Ta6Mo (space group C2/m) by the bands' velocities (r2SCAN, with PBEsol's spin-orbit correction) → ωp (r2SCAN + SOC correction, if any) 6.09 eV
Ta3GeC (space group Cmcm) by the bands' velocities (r2SCAN, with PBEsol's spin-orbit correction) → ωp (r2SCAN + SOC correction, if any) 3.33 eV
Zr2HfN3 (space group P-3m1, trigonal) by the bands' velocities (r2SCAN, with PBEsol's spin-orbit correction) → ωp (r2SCAN + SOC correction, if any) 8.09 eV
Y3PbN2 (space group P63/mmc, hexagonal) by the bands' velocities (r2SCAN, with PBEsol's spin-orbit correction) → ωp (r2SCAN + SOC correction, if any) 3.45 eV
Hf2YN2 (space group Immm, orthorhombic) by the bands' velocities (r2SCAN, with PBEsol's spin-orbit correction) → ωp (r2SCAN + SOC correction, if any) 4.10 eV
TaHfB4 (space group P6/mmm, hexagonal) by the bands' velocities (r2SCAN, with PBEsol's spin-orbit correction) → ωp (r2SCAN + SOC correction, if any) 7.35 eV
W3Nb5 (space group P4/mmm, tetragonal) by the bands' velocities (r2SCAN, with PBEsol's spin-orbit correction) → ωp (r2SCAN + SOC correction, if any) 6.96 eV
La2SrTe3 (space group C2/m, monoclinic), spin-orbit: if heavy by the bands' velocities (r2SCAN, with PBEsol's spin-orbit correction) → ωp (r2SCAN + SOC correction, if any) 3.36 eV